{"compound": "disilicon dinitride oxide (Si2N2O)", "system": "N PKA, sinoite structure, axes c < b < a, bonded to 3 Si, 200-atom cell at 0 K, kicked about 3° off [010], 26° from pointing at a bonded neighbour, on a line that passes 0.6 Å from the N atom 2.8 Å ahead", "method": "r²SCAN molecular dynamics", "highest kinetic energy reached by any atom except the primary knock-on atom after a recoil of 29.7 eV [eV]": 8.7}
{"compound": "MoS2", "system": "recoiling Mo atom, 2H polytype, bonded to 6 S, 150-atom cell at 0 K, at r2SCAN+rVV10's lattice, kicked about 3° off the line of one of its bonds, away from that neighbour, 42° from pointing at a bonded neighbour, 47° from the c axis, on a line that passes 1.3 Å from the S atom 3.8 Å ahead", "method": "r²SCAN molecular dynamics", "highest kinetic energy reached by any atom except the primary knock-on atom after a recoil of 27.1 eV [eV]": 4.2, "highest kinetic energy reached by any atom except the primary knock-on atom after a recoil of 29.7 eV [eV]": 4.5}